First-principles data

- amorphous SiO2 with a monoclinic HfO2(001) overlayer, Si atom (bonded to 4 O at 1.58 to 1.73 Å; 2.6 Å from the defect's centre; 0.7 Å into the amorphous SiO2 from the interface) at an O vacancy (charge +2; 1.9 Å into the amorphous SiO2 from the interface) in a stack: PBEsol ΔSCF on HSE06 geometries (remark: atoms' shifts narrowly missed their lab check; one small model of the interface; includes a wider rearrangement of the stack; the frozen core made Si's shifts 12% too large in test molecules; not converged with the cell's size) core-level Si 2p binding-energy shift (relative to the mean line inside the amorphous SiO2 without the defect) -0.23 eV, initial-state part of the Si 2p shift (relative to the mean line inside the amorphous SiO2 without the defect) 0.27 eV
- SiO2 on the polar faces of 4H-SiC (model 3), Si atom (bonded to 4 C at 1.87 to 1.90 Å; 5.8 Å from the defect's centre; 6.4 Å into the 4H-SiC from the interface at the C face (000-1) of 4H-SiC) at interstitial H (charge +1; 4.5 Å into the 4H-SiC from the interface at the Si face (0001) of 4H-SiC) in a stack: HSE06 ΔSCF (remark: atoms' shifts narrowly missed their lab check; one small model of the interface; the frozen core made Si's shifts 12% too large in test molecules) core-level Si 2p binding-energy shift (relative to the same atom without the defect) 0.27 eV
- HfO2/SiO2 bilayer on (001) silicon, Si atom (bonded to 3 Si at 2.34 to 2.40 Å and 1 Al at 2.38 Å; bonded to the added Al; 1.7 Å into the Si from the Si/SiO2 interface at the channel's upper face) at a Si dangling bond (backed by two Si and one O) with Al in place of the Si (charge 0; 0.7 Å into the Si from the Si/SiO2 interface at the channel's upper face) in a stack: HSE06 ΔSCF (remark: atoms' shifts narrowly missed their lab check; one small model of the interface; the frozen core made Si's shifts 12% too large in test molecules) core-level Si 2p binding-energy shift (relative to the same atom without the defect) -0.26 eV
- 4H-SiC in P63mc, Re on Si's site, 4H polytype, charge -1, on the Si site with 4 C at 1.89 to 1.90 Å, atom: Si with 4 C at 1.83 to 1.89 Å, 3.1 Å from the defect: r2SCAN ΔSCF (remark: such values missed their lab check; the frozen core may make Si's shifts 10 to 20% too large) core-level Si 2p binding-energy shift (relative to the same site in the perfect crystal) -0.62 eV, core-level Si 2p binding-energy shift (relative to the mean over Si's sites in the perfect crystal) -0.64 eV, initial-state part of the Si 2p shift (relative to the same site in the perfect crystal) -0.51 eV, final-state (screening) part of the Si 2p shift (relative to the same site in the perfect crystal) -0.11 eV
- SiO2/Si3N4 stack, Si atom (bonded to 3 N at 1.67 to 1.70 Å and 1 Se at 2.72 Å; bonded to the added Se; 5.8 Å into the amorphous Si3N4 from the other interface) at an N dangling bond (backed by two Si) with Se in place of the N (charge +2; 5.3 Å into the amorphous Si3N4 from the interface) in a stack: PBEsol ΔSCF on HSE06 geometries (remark: atoms' shifts narrowly missed their lab check; one small model of the interface; the frozen core made Si's shifts 12% too large in test molecules) core-level Si 2p binding-energy shift (relative to the mean line inside the amorphous Si3N4 without the defect) 1.69 eV, initial-state part of the Si 2p shift (relative to the mean line inside the amorphous Si3N4 without the defect) 2.09 eV, final-state (screening) part of the Si 2p shift (relative to the mean line inside the amorphous Si3N4 without the defect) -0.40 eV
- Si4O5N2 on Si(001), Si atom (bonded to 3 Si at 2.37 to 2.44 Å; 3.2 Å from the defect's centre; 0.8 Å into the Si from the interface) at an O vacancy with added H (charge -1; 2.1 Å into the amorphous Si4O5N2 from the interface) in a stack: PBEsol ΔSCF on HSE06 geometries (remark: atoms' shifts narrowly missed their lab check; one small model of the interface; the frozen core made Si's shifts 12% too large in test molecules) core-level Si 2p binding-energy shift (relative to the mean line inside the Si without the defect) -1.15 eV, initial-state part of the Si 2p shift (relative to the mean line inside the Si without the defect) -1.08 eV, final-state (screening) part of the Si 2p shift (relative to the mean line inside the Si without the defect) -0.07 eV